[B2GP-PLYP-D3(BJ)//ωB97X-D3(BJ)] the gas-phase dissociative ionization e⁻ + Mo(NCMe)2 → Mo(NCMe)⁺ (rearranged) + MeCN + 2 e⁻, NCMe: acetonitrile (remark: not checked against measurements): thermochemical threshold energy at 0 K = 7.46 eV
[r2SCAN+rVV10] tetragonal (P42/nmc) Hf0.25Zr0.75O2 with Sr on 6.25% of the cation sites and compensating vacancies on 3.12% of the O sites, stress-free, one quasi-random Zr23Hf7Sr2O62 cell (remark: not checked against measurements; the tetragonal cell is distorted, and is tetragonal only on average; nearer to cubic than to tetragonal): shortest edge of the pseudocubic cell = 5.125 Å, middle edge of the pseudocubic cell = 5.133 Å, longest edge of the pseudocubic cell = 5.152 Å
[HSE06 on r2SCAN geometries] amorphous oxide of In and Ga in the atomic ratio 1:5, O atom (bonded to 3 Ga; 3.27 Å from the defect) at interstitial H (charge +1; as a hydroxyl; nearest metals Ga at 2.3 Å, Ga at 2.5 Å, Ga at 2.5 Å, Ga at 2.7 Å and Ga at 3.2 Å) (remark: such values missed their lab check; a learned potential made the glass): quadrupole coupling C_Q of ¹⁷O = 3.29 MHz
[r2SCAN on HSE06 geometries] HfZrO4 [Pc], Y on Zr's site, polar orthorhombic phase, Hf and Zr in alternate (001) planes, charge 0, spin 1/2, about C1 symmetry, nucleus: Hf with 7 O at 2.09 to 2.24 Å, 2.11 Å from the atom with the most spin (remark: a lower, rearranged state exists): net spin on the atom (in its Voronoi cell) = -0.011 electrons
[r2SCAN+rVV10 on rescaled r2SCAN geometries] TiAlN2 [I41/amd], I trapped at a vacancy of N, I next to 3 Al and 3 Ti and 10 N, including the vacancy's formation, I taken from HI with release of H2, removed N referred to the pure element (remark: not checked against measurements; the small cell strains the trapped impurity, raising its energy): solution energy (without zero-point energy) = 12.87 eV, solution energy (with zero-point energy from r2SCAN) = 12.90 eV
[ωB97M-V/SMD//B3LYP-D4] the aqueous cleavage of the In-N bond of In(OH)2(H2O)-NHIn(OH)2(H2O) (a cluster model of InN) by water, 3 further explicit waters, in pure water, hydrolysis (remark: this method missed its lab check; the metal has fewer neighbors than in many solids, so may react far more easily than its film; the metal may hold too few waters; ωB97M-V's barriers on metals are below measured ones; forms with a further bridge, which can be much lower, were left out): Gibbs energy barrier at 25 °C (largest rise from the reactants or any minimum reached first) = 56.3 kJ/mol, log10 of the Eyring rate per bond in s⁻¹ (25 °C, in pure water) = 2.9
[PBE0-D3(BJ)//ωB97X-D3(BJ)] gas-phase dissociation Y(allyl)3 → Y(allyl)2 + allyl (remark: not checked against measurements): bond dissociation energy at 0 K = 3.02 eV
[r2SCAN+rVV10] a single Cu adatom on Pt(111) with a quarter monolayer of N (remark: the program warned about an electronic state; the added element's arrangement is assumed): distance to the nearest N atom (at its lowest site) = 1.92 Å, height above the clean surface's outermost atom (at its lowest site) = 0.82 Å, Bader charge (at its lowest site) = 0.59 e, magnitude of its Hirshfeld spin moment (at its lowest site) = 0.00 μB
[PBEsol on HSE06 geometries] hexagonal germanium(IV) oxide, complex of F substituting for O and F substituting for O, charge +1, spin 1/2, about C1 symmetry, nucleus: Ge with 4 O at 1.73 to 1.74 Å, 3.39 Å from the atom with the most spin (remark: this charge is never the stable one; the sign means little, as η is near 1): quadrupole coupling eQVzz/h of ⁷³Ge = 15.1 MHz
[optB88-vdW//rev-vdW-DF2] reaction Rh(C2H4)2(acac)* → Rh(C2H4)(acac)* + C2H4* on Rh(111) precovered with 15.9 Zn per nm², 1.57 nm² cell, acac: acetylacetonate (remark: the same calculation in rev-vdW-DF2 missed its lab check on clean surfaces' barriers): activation barrier from the adsorbed reactant = 0.67 eV, energy of the transition state relative to the gas-phase reactant = -0.36 eV
[r2SCAN+rVV10] single Co atom adsorbed on a pseudomorphic Ir bilayer on Ru(0001) (remark: the added element's arrangement is assumed): distance to the nearest Ir atom (at the easiest hop's saddle) = 2.37 Å, height above the clean surface's outermost atom (at the easiest hop's saddle) = 1.90 Å, Bader charge (at the easiest hop's saddle) = 0.52 e, magnitude of its Hirshfeld spin moment (at the easiest hop's saddle) = 2.28 μB
[HSE06] substitutional defect Ca_W in an unsupported 2H-WSe2 sheet one monolayer thick (remark: a lower bound, as the guest's own compounds aren't counted; not checked against measurements): formation energy when neutral (W-rich, with Ca from fcc Ca) = 2.21 eV, formation energy when neutral (Se-rich, with Ca from fcc Ca) = 0.27 eV
[r2SCAN on HSE06 geometries] alpha-germanium, complex of F at an interstitial site and the vacancy, at the measured lattice, charge -1, spin 1, about Cs symmetry, nucleus: Ge with 4 Ge at 2.45 to 2.48 Å, 6.68 Å from the atom with the most spin, mean of 2 alike (remark: the ground state is unsure; probably depends on the cell's size; the isotropic part lacks core polarization): isotropic ⁷³Ge hyperfine coupling a = -7.92 MHz, axial ⁷³Ge hyperfine coupling b (A∥ = a + 2b) = -0.54 MHz
[r²SCAN] O grain-boundary diffusion in the Σ = 11 (113)[1-10] symmetric tilt GB of FCC Ir (remark: this method missed its lab check): migration barrier of the interstitial O (along [1-10]) = 1.46 eV, migration barrier of the interstitial O (along [33-2]) = 1.95 eV
[r2SCAN+rVV10] a free-standing (100) film of 6 cation layers cut from α-PbO2-type (Pbcn) TiO2, indexed on a 4.5 × 5.5 × 4.9 Å cell, with 1 H2O taken up on each face per 27 Å² cell (remark: not checked against measurements; these methods wrongly put other TiO2 phases below rutile): energy relative to the bulk rutile (P42/mnm) phase and free H2O at 0 K = 180.9 meV per cation, energy of the crystal that it was cut from relative to the bulk rutile (P42/mnm) phase = -26.6 meV per cation
[binary-encounter-Bethe (BEB) theory on G0W0 levels//ωB97X-D3(BJ)] gaseous Si(iBu)F3, name: trifluoro(isobutyl)silane (remark: this method missed its lab check): peak total electron-impact ionization cross section = 16.5 Å²
[PBEsol] rocksalt (RS) Al0.75Sc0.25N supercell with substitutional doping of 8.33 Si per 100 cations and 8.33 C per 100 anions, stress-free, one quasi-random Al32Sc12Si4C4N44 cell (remark: not checked against measurements): lattice constant a = 4.182 Å
[binary-encounter-Bethe (BEB) theory on G0W0 levels//ωB97X-D3(BJ)] gaseous CHFClI, name: chlorofluoroiodomethane (remark: not checked against measurements): electron-impact ionization rate coefficient (Maxwellian electrons, kT = 2 eV) = 3.5e-16 m³/s, electron-impact ionization rate coefficient (Maxwellian electrons, kT = 3 eV) = 2.8e-15 m³/s, electron-impact ionization rate coefficient (Maxwellian electrons, kT = 5 eV) = 1.7e-14 m³/s, electron-impact ionization rate coefficient (Maxwellian electrons, kT = 10 eV) = 8.6e-14 m³/s
[r2SCAN+rVV10] hexagonal-phase La2O3(0001), bare, band of the antisymmetric C-H stretch of CH3 bonded to N (the higher in wavenumber of 2 such; one mode per cell) at the reacting site after the step SiMe3(NMe2) → SiMe3* + NMe2*, 1.2 nm² cell (remark: the product may have lower forms): mean length of the stretching bonds = 1.097 Å, Cartesian force constant between the bond's two atoms (along the bond) = 28.1 eV/Å²
[r²SCAN] SiO2 on pseudomorphic Si0.75Ge0.25(001) with the in-plane lattice constant of Si, Si dangling bond (backed by two Si and one Ge, a centre of the Pb family) near the interface, 0.9 Å into the Si0.75Ge0.25 from interface 1, total charge 0, reaction: Si-H + NH3 → Si-NH2 + H2 (remark: one path at one site in one model; not checked against measurements): energy of the initial state relative to the neutral passivated site alone and NH3 in the gas = -0.06 eV, energy of the transition state relative to the neutral passivated site alone and NH3 in the gas = 1.38 eV, energy of the final state relative to the neutral passivated site alone and NH3 in the gas = 0.08 eV
[DLPNO-CCSD(T)/CBS//B3LYP-D4 plus ωB97M-V/SMD solvation] the aqueous reaction S(O)2(OH)(OOH) + GeH(OH)(GeH3)2 → H2SO4 + GeH(OH)(GeH3)(OGeH3), undissociated molecules at 1 mol/L in pure water, no explicit solvent (remark: checked against only a few measurements): Gibbs energy of reaction at 25 °C = -393.5 kJ/mol
[r²SCAN] Cu-for-Al substitution at the CSL interface of Al3Sc(111) and WC-type TaN(0001) (N-terminated), substituting on the most open Al site, one solute atom per 0.87 nm², matched at 1:4 surface cells, rotated by 0°, TaN strained by -1.6% and -1.6% (remark: not checked against measurements; an idealized interface, with no sites tried inside the TaN): segregation energy from a substitutional site in bulk Al3Sc (negative if bound) = 0.08 eV
[RPBE on rescaled rev-vdW-DF2 geometries] N-terminated ε-TaN(10-11) with Hf in place of one N atom 0.8 Å below the surface, Hf relaxes off the site (remark: the same calculation in rev-vdW-DF2 missed its lab check on pure metals; reference state: metastable, as a structure with a displaced host atom lies over 1 eV lower): segregation energy (from the like site 4.8 Å deep, negative if this site is favored) = -8.42 eV
[r²SCAN] amorphous phase of In-Ga-Zn-O with 1:3:2 cation stoichiometry, O atom (bonded to 2 Ga and 1 Zn; 3.45 Å from the defect) at an O vacancy holding one H (charge -1; as H on metal; the missing O was bonded to 2 Ga and 1 Zn; nearest metals Ga at 1.5 Å, Ga at 1.7 Å, Zn at 2.3 Å, Ga at 3.2 Å and Ga at 3.3 Å) (remark: not checked against measurements; a learned potential made the glass; metals trap two of the electrons, and in HSE06 such forms are almost never as stable as charge +1; without the cell's charged background, about 0.2 eV higher per unit of positive charge; with the core hole its sign may differ): initial-state O 1s binding-energy shift (relative to its element's mean in the defect-free film) = -0.24 eV, initial-state O 1s binding-energy shift (relative to the same atom without the defect) = 0.04 eV